DFT results

Calculations on the band of the antisymmetric C-H stretch of CH3 bonded to N (the higher in wavenumber of 2 such; 2 modes per cell) at the reacting site before the step O-H* + (O)2Hf(C5H5)(NMe2)* → (O)3Hf(C5H5)* + HNMe2 (earlier: HfCp(NMe2)3 binds at O-H and loses NMe2 as HNMe2, then the grafted group loses NMe2 as HNMe2 to another O-H) on a-SiO₂ surface at a coverage of 4.1 OH/nm² (in-plane cell area of 1.5 nm²) with GGA-PBEsol (remark: not checked against measurements; one small patch, and a learned potential made the glass) yield an out-of-plane IR intensity per cell of 0.7 km/mol.